Calculated properties

r²SCAN+rVV10 shifted to the HSE06 gap predicts that Sb2Te2O7 in C2/m has a refractive index in the long-wavelength limit of 2.19, an electronic part of the relative permittivity (ε_el) of 4.81, a refractive index at 589 nm of 2.28, a static electronic birefringence of 0.256, a birefringence Δn at 589 nm of 0.296 and an Abbe number V_d of 19.